With HSE, we obtain for the point defect V$_\text{O}^{×}$ (site 3 of 5) in triclinic ScAgH$_{4}$Cr$_{2}$O$_{10}$ [P-1] (36 atoms per supercell) (remark: doubtful) a theoretical largest spacing between adjacent energy levels near the Fermi level of 2.208 eV. With HSEsol, we obtain for rhombohedral CdSbO$_{3}$ [R3] a theoretical largest spacing between adjacent energy levels near the Fermi level of 2.147 eV and a theoretical electronic gap between occupied and empty levels of 2.147 eV. Calculations on K substituting for Rb in RbCuO [I4/mmm] (1 in 12) with r²SCAN yield a theoretical largest spacing between adjacent energy levels near the Fermi level of 1.500 eV and a theoretical electronic gap between occupied and empty levels of 1.500 eV. With HSE, we obtain for the point defect Sn$_\text{In}$ (site 2 of 2) in tetragonal GaIn$_{3}$N$_{4}$ [I-42m] (16.7% Sn substitution) a theoretical largest spacing between adjacent energy levels near the Fermi level of 0.514 eV and a theoretical electronic gap between occupied and empty levels of 0.000 eV. Calculations on In substituting for Cd (site 4 of 5) in Cd5ZnSTe5 [P3m1] (1 in 15) with HSE yield a theoretical largest spacing between adjacent energy levels near the Fermi level of 0.458 eV and a theoretical electronic gap between occupied and empty levels of 0.000 eV. With AM05, we obtain for the point defect H$_\text{i}^{×}$ in laurionite-type BaHOCl (32 atoms per supercell) a theoretical largest spacing between adjacent energy levels near the Fermi level of 4.529 eV and a theoretical electronic gap between occupied and empty levels of 0.117 eV. Calculations on the point defect P$_\text{Ge}$ (site 1 of 5) in rhombohedral Ge$_{13}$Si [R3] (3.85% P substitution) with rSCAN yield a theoretical largest spacing between adjacent energy levels near the Fermi level of 0.323 eV and a theoretical electronic gap between occupied and empty levels of 0.000 eV. Calculations on Pm2O3 [P-3m1] with RS-DDH (remark: 4f levels left out) yield a theoretical largest spacing between adjacent energy levels near the Fermi level of 5.720 eV and a theoretical electronic gap between occupied and empty levels of 5.720 eV. Calculations on the point defect V$_\text{S}^{×}$ (site 4 of 4) in monoclinic ZnCd$_{3}$S$_{4}$ [Cc] (32 atoms per supercell) with HSE yield a theoretical largest spacing between adjacent energy levels near the Fermi level of 2.425 eV and a theoretical electronic gap between occupied and empty levels of 2.425 eV. When undoped MgNa4Si2Se6 (monoclinic, C2) is measured, the band gap is 2.85 eV. Calculations on the point defect Mg$_\text{Na}^{×}$ (site 3 of 4) in monoclinic MgNa$_{4}$Si$_{2}$Se$_{6}$ [C2] (26 atoms per supercell) with GGA-PBEsol (remark: doubtful: the moment doesn't fit the electron count, so bands are partly filled on this k-mesh) yield a theoretical largest spacing between adjacent energy levels near the Fermi level of 2.344 eV and a theoretical electronic gap between occupied and empty levels of 0.000 eV. Calculations on trigonal SnGeSeTe [P3m1] with HISS yield a theoretical largest spacing between adjacent energy levels near the Fermi level of 0.623 eV and a theoretical electronic gap between occupied and empty levels of 0.623 eV. With HISS, we obtain for MgZn2Se3 [I-4m2] a theoretical largest spacing between adjacent energy levels near the Fermi level of 3.194 eV and a theoretical electronic gap between occupied and empty levels of 3.194 eV.